Calculated properties

aqueous cleavage of the Si-H bond in SiH2(NH2)-H (cluster model of H-rich nitride or polysilazane) by OH⁻, explicit solvation by 3 further H2O, 1 mol dm⁻³ etchant, by an associative mechanism
functional: ωB97M-V/SMD//B3LYP-D4
remark: this method missed its lab check
Gibbs energy of the third intermediate relative to the separated reactants (adduct, 25 °C): 9.5 kJ/mol
Gibbs energy of the fourth transition state relative to the separated reactants (Si-H breaks, 25 °C): 39.2 kJ/mol
Gibbs energy of the fourth intermediate relative to the separated reactants (with the bond broken and a new group on the center, 25 °C): 7.2 kJ/mol
Gibbs energy of the fifth transition state relative to the separated reactants (Si-N breaks and 2 H transfers, 25 °C): 15.4 kJ/mol
Gibbs energy of the product complex relative to the separated reactants (25 °C): -78.2 kJ/mol

the aqueous cleavage of the Si-N bond of Si(NHSiH3)F2-NHSiH3 (a cluster model of silicon nitride) by F⁻ with NH4⁺, 3 further explicit waters, etchant at 1 mol/L, its parts already together, associative path
functional: ωB97M-V/C-PCM//B3LYP-D4
remark: this method missed its lab check
Gibbs energy of the third intermediate relative to the separated reactants (adduct, 25 °C): 22.5 kJ/mol
Gibbs energy of the fourth transition state relative to the separated reactants (Si-N breaks, 25 °C): 33.5 kJ/mol
Gibbs energy of the product complex relative to the separated reactants (25 °C): -39.6 kJ/mol

Si–N bond rupture upon H3PO4 attack on the silicon nitride model compound Si(NH2)2(OH)-NHSiH3 in aqueous media, explicit solvation by 3 further H2O, 1 mol dm⁻³ etchant, by an associative mechanism
functional: PBE0-D3(BJ)/SMD//B3LYP-D4
remark: this method missed its lab check
Gibbs energy of the third intermediate relative to the separated reactants (adduct, 25 °C): -40.3 kJ/mol
Gibbs energy of the fourth transition state relative to the separated reactants (3 H transfers, 25 °C): -11.2 kJ/mol
Gibbs energy of the fourth intermediate relative to the separated reactants (adduct, 25 °C): -54.4 kJ/mol
Gibbs energy of the fifth transition state relative to the separated reactants (Si-N breaks, 25 °C): -24.0 kJ/mol

the aqueous cleavage of the Si-N bond of SiF3-NHSiH3 (a cluster model of silicon nitride) by HF2⁻ with NH4⁺, 3 further explicit waters, etchant at 1 mol/L, its parts already together, associative path
functional: PBE0-D3(BJ)/SMD//B3LYP-D4
remark: this method missed its lab check
Gibbs energy of the third intermediate relative to the separated reactants (adduct, 25 °C): -45.2 kJ/mol
Gibbs energy of the fourth transition state relative to the separated reactants (2 H transfers, 25 °C): -34.1 kJ/mol

H3O⁺-promoted hydrolysis of the Si–N bond of the Si3N4 model cluster SiF3-NHSiH3 in water, explicit solvation by 2 further H2O, 1 mol dm⁻³ etchant, by an associative mechanism
functional: r2SCAN-D4/SMD//B3LYP-D4
remark: this method missed its lab check
Gibbs energy of the third intermediate relative to the separated reactants (adduct, 25 °C): -3.5 kJ/mol
Gibbs energy of the fourth transition state relative to the separated reactants (Si-O breaks and H transfer, 25 °C): 28.4 kJ/mol
Gibbs energy of the fourth intermediate relative to the separated reactants (adduct, 25 °C): 2.6 kJ/mol
Gibbs energy of the fifth transition state relative to the separated reactants (Si-N breaks and 2 H transfers, 25 °C): 22.1 kJ/mol
Gibbs energy of the product complex relative to the separated reactants (25 °C): -41.6 kJ/mol

aqueous-phase rupture of the Si–O linkage by the HF2⁻ ion in zirconium silicate modeled as the cluster SiF3-OZr(OH)3, explicit solvation by 3 further H2O, 1 mol dm⁻³ etchant, by an associative mechanism
functional: LC-ωPBE-D3(BJ)/SMD//B3LYP-D4
remark: this method missed its lab check; includes the metal's uptake of water; the metal may hold too few waters; forms with a further bridge, which can be much lower, were left out
Gibbs energy of the third intermediate relative to the separated reactants (adduct, 25 °C): -78.5 kJ/mol
Gibbs energy of the fourth transition state relative to the separated reactants (Si-O breaks, 25 °C): -19.6 kJ/mol
Gibbs energy of the product complex relative to the separated reactants (25 °C): -39.2 kJ/mol

the aqueous cleavage of the Si-N bond of Si(NH2)2-NH in the ring Si(NH2)2NH(SiH2NH)3 (a cluster model of silicon nitride) by water (helped by H3PO4), 3 further explicit waters, etchant at 1 mol/L, associative path
functional: PBE0-D3(BJ)/SMD//B3LYP-D4
remark: this method missed its lab check
Gibbs energy of the third intermediate relative to the separated reactants (adduct, 25 °C): -20.5 kJ/mol
Gibbs energy of the fourth intermediate relative to the separated reactants (adduct, 25 °C): -30.5 kJ/mol
Gibbs energy of the fifth transition state relative to the separated reactants (Si-O breaks, 25 °C): 2.6 kJ/mol
Gibbs energy of the fifth intermediate relative to the separated reactants (adduct, 25 °C): -59.7 kJ/mol
Gibbs energy of the sixth transition state relative to the separated reactants (H transfer, 25 °C): -37.6 kJ/mol
Gibbs energy of the sixth intermediate relative to the separated reactants (adduct, 25 °C): -41.7 kJ/mol

Al–O bond cleavage by H3PO4 in the aluminum silicate cluster model Al(OH)2(H2O)-OSi(OH)3 in aqueous solution, pathway with the entering group first bound to the metal, at 1 M etchant with 3 more explicit waters
functional: ωB97M-V/SMD//B3LYP-D4
remark: this method missed its lab check; includes the metal's uptake of water; the metal may hold too few waters; forms with a further bridge, which can be much lower, were left out
Gibbs energy of the third intermediate relative to the separated reactants (with the bond whole and a new group other than water on the metal, 25 °C): -31.7 kJ/mol
Gibbs energy of the product complex relative to the separated reactants (25 °C): -32.0 kJ/mol

reaction in which H2O2 keeps its own O–O bond while splitting the Zr–O bond of Zr(OH)3–OSi(OH)3 (a cluster model of zirconium silicate) in water, pathway with the entering group first bound to the metal, at 1 M etchant with 3 more explicit waters
functional: r2SCAN-D4/SMD//B3LYP-D4
remark: this method missed its lab check; includes the metal's uptake of water; the metal may hold too few waters; forms with a further bridge, which can be much lower, were left out
Gibbs energy of the third intermediate relative to the separated reactants (with the bond whole and a new group other than water on the metal, 25 °C): -69.5 kJ/mol
Gibbs energy of the fourth transition state relative to the separated reactants (2 H transfers, 25 °C): -38.1 kJ/mol
Gibbs energy of the fourth intermediate relative to the separated reactants (with the bond whole and a new group other than water on the metal, 25 °C): -38.1 kJ/mol
Gibbs energy of the fifth transition state relative to the separated reactants (Zr-O breaks, 25 °C): -21.3 kJ/mol
Gibbs energy of the product complex relative to the separated reactants (25 °C): -39.0 kJ/mol

aqueous Si-N scission of Si(NH2)2(OH)-N(SiH3)2 (SiN cluster model) by 2 HF, 3 additional explicit water molecules, 1 M preassociated etchant, associative pathway
functional: PBE0-D3(BJ)/SMD//B3LYP-D4
remark: this method missed its lab check
Gibbs energy of the third intermediate relative to the separated reactants (adduct, 25 °C): -98.3 kJ/mol
Gibbs energy of the fourth transition state relative to the separated reactants (2 H transfers, 25 °C): -32.0 kJ/mol
Gibbs energy of the fourth intermediate relative to the separated reactants (adduct, 25 °C): -33.1 kJ/mol
Gibbs energy of the fifth transition state relative to the separated reactants (H transfer, 25 °C): -28.0 kJ/mol
Gibbs energy of the fifth intermediate relative to the separated reactants (adduct, 25 °C): -32.1 kJ/mol
Gibbs energy of the sixth transition state relative to the separated reactants (Si-N breaks, 25 °C): -28.5 kJ/mol

Si–N bond scission by NH4⁺/HF2⁻ in water for the Si(NH2)(OH)2-N(SiH3)2 cluster model of silicon nitride, 3 additional explicit water molecules, 1 M preassociated etchant, associative pathway
functional: PBE0-D3(BJ)/SMD//B3LYP-D4
remark: this method missed its lab check
Gibbs energy of the third intermediate relative to the separated reactants (adduct, 25 °C): -1.3 kJ/mol
Gibbs energy of the fourth transition state relative to the separated reactants (Si-N breaks, 25 °C): 8.0 kJ/mol
Gibbs energy of the product complex relative to the separated reactants (25 °C): -44.1 kJ/mol

aqueous-phase rupture of the Si–O linkage by the OH⁻ ion in tin silicate modeled as the cluster SiF3-OSn(OH)3, explicit solvation by 3 further H2O, 1 mol dm⁻³ etchant, by an associative mechanism
functional: PBE0-D3(BJ)/SMD//B3LYP-D4
remark: this method missed its lab check; includes the metal's uptake of water; the metal may hold too few waters; forms with a further bridge, which can be much lower, were left out
Gibbs energy of the third intermediate relative to the separated reactants (adduct, 25 °C): -86.2 kJ/mol
Gibbs energy of the fourth intermediate relative to the separated reactants (adduct, 25 °C): -84.5 kJ/mol
Gibbs energy of the fifth transition state relative to the separated reactants (Si-O breaks, 25 °C): -60.0 kJ/mol
Gibbs energy of the product complex relative to the separated reactants (25 °C): -85.4 kJ/mol